Calculated properties

Bi2O4Sr (C2/m, #12), (100) surface, Bi termination above 2 O | r2SCAN+rVV10 | surface energy per unit area: 0.18 J m-2
CaLiMgN3Si (C2/m, #12), (11-2) surface, Li termination above MgSiN | r²SCAN | surface energy per unit area: 1.24 J m-2
kyawthuite (bismuth antimonate), (11-1) surface, O termination above Bi and O | r²SCAN | surface energy per unit area: 0.82 J m-2
LiNb13O33 (C2/m, #12), (100) surface, half a layer of O termination above Nb, O, half a layer of O, NbO, O, half a layer of O and NbO2 | r²SCAN | surface energy per unit area: 1.01 J m-2